Computed values

Task: estimate the DFT (r2SCAN) result for NbAuIn2 [#123].
Answer: colour CIELAB (L*) 74, colour CIELAB (a*) -2, colour CIELAB (b*) 0.00 and colour CIELAB (C*) 2

Task: estimate the DFT (r2SCAN) result for AlCr3VS8 [#160].
Answer: energy of formation -1.09 eV per atom

Q: What does DFT (r2SCAN) give for praseodymium indate [#62] (remark: 4f levels left out)?
A: The energy above hull is 0.0 meV/atom and the density is 7.27 g/cm³.

Q: What does DFT (r2SCAN) give for MgRh2Sb [#225]?
A: The states at the Fermi level is 0.54 per eV per atom.